HISS gives missing O atom with 2 F atoms added, near the boundary of amorphous ZrO2 on amorphous Al2O3 (0.1 Å into the a-Al2O3 from interface 1) (remark: one site in one model; a metastable level in HSE06; a nearby site is lower; a lower state of another sort isn't counted; includes a wider rearrangement of the stack; involves a charge at which the stack's own anions bond to each other; its depth differs with its charge; the same calculation in HSE06 missed its lab check) a +2/+1 trap level above the valence band edge of amorphous ZrO2 of 1.39 eV.